crystal	space group	system	functional	remark	result	lab value
MnFe2ZnN	P4/mmm	Co substituting for Fe, 1 in 12	PBEsol+DMFT	-	largest lasting magnetic moment of any d shell in the paramagnetic regime 1.907 μB; maximum instantaneous local moment of a d shell 2.600 μB	-
HfTaN2	P-3m1	(10-10) surface, 7.7 Å film	PET-MAD-S 1.6 (machine-learned potential)	-	E_surf 1.8 J/m2	-
(1 1 0)-oriented Mg1 Rh1 Sc1 Zn1 surface	F-43m, cubic	9.0 Å slab	PBEsol	-	electronic density of states near the Fermi level (within about 0.2 eV) 0.713 states/eV per atom	-
SrSeO4	Cmcm	-	r2SCAN	-	heat of formation -1.8 eV atom⁻¹	SrSeO4 (P21/c): formation enthalpy = -1143 kJ/mol (298 K)
Fe1 Li1 O8 W2	C2/c, monoclinic	neutral oxygen vacancy (site 3 of 4), 48-atom simulation cell, with respect to the elemental phases	r2SCAN+rVV10	not the ground state; doubtful: it includes the strain energy of another functional's geometry	defect formation energy 4.1 eV	-
(1 1 0)-oriented Hf1 Ir2 Y1 surface	P4/mmm, tetragonal	9.1 Å slab	HSE06	-	WF 3.9 eV	-
BaSr3Sb2O	I4mm	(100) surface, 7.4 Å film	r2SCAN	-	E_surf 0.8 J/m2	-
Ca1 Mg2 Y3	P4/mmm, tetragonal	-	PBEsol	-	bulk modulus B 34 GPa	-
(10-10)-oriented Ga1 In1 Pt4 Y2 surface	P-3m1, trigonal	11.5 Å slab	r2SCAN	-	WF 3.7 eV	-
Rh3 V1 Y2	R-3m, rhombohedral	-	LAK	-	electronic density of states near the Fermi level (within about 0.4 eV) 0.554 states/eV per atom	-
(10-10)-oriented Nb1 Si1 Ti1 surface	P-62m, hexagonal	17.6 Å slab	PBEsol	-	theoretical E_gap 0.0 eV	-
(1 0 0)-oriented Ag2 Al1 surface	C2/m, monoclinic	19.8 Å slab	PBEsol	-	WF 4.4 eV	-
C2 Ta1 Zr1	R-3m, rhombohedral	vanadium on the zirconium site, 1 out of 8	HSE06	-	substitution energy E_sub 1.9 eV	-
Cl3 N1 Y2	Pbcn, orthorhombic	neutral nitrogen vacancy, 24-atom supercell	PBEsol	-	net spin magnetisation per cell 1 μB; highest spin moment of any atom 0.093 μB	-
Ag2 Ca8 Rh1	C2/m, monoclinic	-	r2SCAN	-	heat of formation -0.2 eV atom⁻¹	-
(1 1 0)-oriented Cl6 Fr2 Ni1 surface	Fm-3m, cubic	3.6 Å slab	EV93	-	ionization potential 6.2 eV	-